We ran r²SCAN on ScP2O7 (P21) and found that its electron density-of-states effective mass is 9.3 m₀, its effective density of states in the conduction band at 300 K is 7.1e+20 per cm³, its energy separation to the next conduction band of the same spin is 0.00 eV, its effective mass (holes) is 5.3 m₀, its m<sub>h</sub>* (DOS) is 3.7 m₀ and its effective density of states for holes at T = 300 K is 1.8e+20 per cm³.